SCAN+rVV10 predicts that YLuNi2Sb2 (P-4m2) (remark: doubtful: it includes the strain energy of another functional's geometry) has an energy of mixing from YNiSb and LuNiSb in the F-43m structure of 4.513 meV/atom.